Calculations on orthorhombic Al1 In1 N4 Sc2 (No. 47) with PBE (remark: doubtful: the cell and its end members may not have kept one structure) yield a mixing energy relative to Sc₃AlN₄ and In₃AlN₄ in the Pmmm structure of 16.62 meV per atom.
Calculations on orthorhombic Al1 In2 N4 Sc1 (No. 47) with PBE (remark: doubtful: the cell and its end members may not have kept one structure) yield a mixing energy relative to Sc₃AlN₄ and In₃AlN₄ in the Pmmm structure of 50.53 meV per atom.